Calculated properties

Task: estimate the r2SCAN result for tetragonal MnCuLiS2 (space group No. 93).
Answer: calculated density 3.62 g/cm³, energy relative to competing phases 71 meV atom⁻¹ and cohesive energy 3.82 eV/atom

Q: What does r2SCAN give for tetragonal Ta3Hf2YbGe3 (space group No. 139)?
A: The calculated density is 12.49 g/cm³, the energy relative to competing phases is 36 meV atom⁻¹, the cohesive energy is 6.17 eV/atom and the D(E_F) is 0.77 per eV per atom.